silver aluminum disulfide in P3m1 by r²SCAN => switching energy barrier ΔE (upper limit) 52.9 meV per atom
AgCrS2 in R3m by r²SCAN => switching energy barrier ΔE (upper limit) 51.2 meV per atom